{"formula": "InNiMg3", "sg": "Pmma", "xc": "DFT (r2SCAN)", "spectral position of the reflectivity minimum [nm]": 600, "reflectance at the dip minimum [%]": 67}
{"formula": "LaPd5As2", "sg": "Immm", "xc": "DFT (r2SCAN)", "G [GPa]": 25.4, "modulus of elasticity in tension [GPa]": 71.5, "Poisson's ratio": 0.41, "mass density [g/cm^3]": 9.47, "bulk modulus [GPa]": 131, "A_U": 5.0}
{"formula": "Ni6Ge2H", "sg": "Fm-3m", "xc": "DFT (r2SCAN)", "ε″ (interband, 3 eV)": 8.3, "ε″ (interband, 5 eV)": 8.5}
{"formula": "Sr4Sb3", "sg": "I-43d", "xc": "r²SCAN+rVV10", "nearest-neighbour bond length d(Sr–Sb) [Å]": 3.33}